According to HSE, interstitial H in amorphous In-Ga-Zn oxide (In:Ga:Zn = 3:2:1) (mean over samples) (remark: a learned potential made the glass; the activation energy is too high, to judge by measurements) has a percolation threshold energy for long-range hopping above the most stable site, charge state +1 of 1.25 eV.

At the DD-PBE0 level, interstitial H in amorphous InGaZnO4 of low density (5.53 g/cm³) (168-atom sample no. 6) (remark: a learned potential made the glass; the activation energy is too high, to judge by measurements) shows a percolation threshold energy for long-range hopping above the most stable site, charge state +1 of 1.38 eV.

At the HSE level, an O vacancy in amorphous Ga-Zn oxide (Ga:Zn = 5:1) (174-atom sample no. 7) (remark: a learned potential made the glass; not checked against measurements) shows a percolation threshold energy for long-range hopping above the most stable site, charge state +2 of 1.33 eV.

According to HSE, H interstitial in amorphous Ga-Zn-O (Ga:Zn = 1:2) (simulation cell of 156 atoms, sample ID 7) (remark: a learned potential made the glass; the activation energy is too high, to judge by measurements) has a percolation threshold energy for long-range hopping above the most stable site, charge state +1 of 1.42 eV.

According to HISS, oxygen vacancy in amorphous mixed In–Zn oxide, metal ratio In:Zn = 1:2 (simulation cell of 156 atoms, sample ID 7) (remark: a learned potential made the glass; not checked against measurements; the highest saddle's energy is only estimated) has a percolation threshold energy for long-range hopping above the most stable site, charge state +2 of 1.33 eV.

According to HSE, interstitial hydrogen in amorphous Ga₂O₃ (simulation cell of 180 atoms, sample ID 3) (remark: a learned potential made the glass; the activation energy is too high, to judge by measurements) has a percolation threshold energy for long-range hopping above the most stable site, charge state +1 of 1.33 eV.

At the r²SCAN level, interstitial hydrogen in amorphous indium gallium zinc oxide (In:Ga:Zn = 3:1:2) (simulation cell of 168 atoms, sample ID 5) (remark: a learned potential made the glass; the activation energy is too high, to judge by measurements) shows a percolation threshold energy for long-range hopping above the most stable site, charge state +1 of 1.18 eV.

According to HSE, oxygen vacancy in amorphous In–Ga–Zn–O (In:Ga:Zn = 1:3:6) (simulation cell of 154 atoms, sample ID 3) (remark: a learned potential made the glass; not checked against measurements) has a percolation threshold energy for long-range hopping above the most stable site, charge state +2 of 1.52 eV.

At the HSE level, H interstitial in amorphous Ga-Zn-O (Ga:Zn = 1:5) (simulation cell of 150 atoms, sample ID 5) (remark: a learned potential made the glass; the activation energy is too high, to judge by measurements) shows a percolation threshold energy for long-range hopping above the most stable site, charge state +1 of 1.35 eV.

According to DD-PBE0, an O vacancy in amorphous In-Ga-Zn oxide (In:Ga:Zn = 2:1:2) (161-atom sample no. 5) (remark: a learned potential made the glass; not checked against measurements; corrected for the glass's own relaxation) has a percolation threshold energy for long-range hopping above the most stable site, charge state +2 of 1.51 eV.

At the HISS level, oxygen vacancy in amorphous In–Ga–Zn–O (In:Ga:Zn = 1:2:1) (simulation cell of 171 atoms, sample ID 1) (remark: a learned potential made the glass; not checked against measurements) shows a percolation threshold energy for long-range hopping above the most stable site, charge state +2 of 1.48 eV.

At the HSE06 (relaxed in HSE06) level, oxygen vacancy in amorphous mixed In–Ga oxide, metal ratio In:Ga = 2:1 (mean value over samples) (remark: a learned potential made the glass; not checked against measurements) shows a percolation threshold energy for long-range hopping above the most stable site, charge state +2 of 1.33 eV.